Simulation summary

Formula & Space group & Theory & Remark & Top optical phonon [cm-1] \\
\hline
Mg4 N4 V1 & P$\bar{4}$3m & PET-OMat-S (machine-learned potential) & without LO-TO splitting & 591 \\